Computed values

r2SCAN meta-GGA predicts that orthorhombic Hf$_2$TaCo$_2$ [Immm] has an absorption of a small sphere in water (400 to 700 nm) of 13 μm²/μm³ and an absorption of a small sphere in water (700 to 1350 nm) of 3.9 μm²/μm³. r2SCAN meta-GGA gives orthorhombic TiTa$_6$Nb$_5$ [Immm] a permittivity at 633 nm (ε1) of -4.1 and a permittivity at 633 nm (ε2) of 10. r2SCAN + spin-orbit coupling predicts that trigonal YCrMoO$_6$ [P-31c] has an orbital moments (spins along c, Cr) of -0.027 μB, an orbital moments (spins along c, Mo) of -0.005 μB, an orbital moments (spins along [1 −1 0], Cr) of -0.025 μB and an orbital moments (spins along [1 −1 0], Mo) of -0.004 μB. r2SCAN meta-GGA predicts that tetragonal NbPt$_6$Ag [P4/mmm] has a reflectance (450 nm) of 68 %, a reflectance (550 nm) of 67 %, a reflectance (633 nm) of 67 % and a reflectance (650 nm) of 66 %. r2SCAN meta-GGA predicts that monoclinic CsC$_2$O$_2$ [C2/m] has an energy above hull of 239 meV/atom, a cohesive energy of 5.43 eV/atom and a density of 3.33 g/cm³. r2SCAN meta-GGA predicts that orthorhombic CaLaON [Pbcm] has a volume of 18.9 Å³/atom. r2SCAN shifted to the HSE06 gap + spin-orbit coupling predicts that orthorhombic CaBi$_2$O$_4$ [Imma] has a refractive index at 589 nm (along a) of 2.67, a refractive index at 589 nm (along b) of 2.89 and a refractive index at 589 nm (along c) of 2.92. r2SCAN meta-GGA gives Mn6Ga5 [P63/mmc] a formation energy of -0.19 eV/atom.